First-principles data

- Ga_1 on clean InAs(110): transition-state theory on rev-vdW-DF2 with r2SCAN+rVV10's prefactor (remark: the same calculation in r2SCAN+rVV10 missed its lab check on barriers) adatom hop rate per path along the easy diffusion direction at 25 °C 6.1e+08 s⁻¹, adatom hop rate per path along the easy diffusion direction at 100 °C 3e+09 s⁻¹, adatom hop rate per path along the easy diffusion direction at 250 °C 1.9e+10 s⁻¹, adatom hop rate per path along the easy diffusion direction at 400 °C 5.1e+10 s⁻¹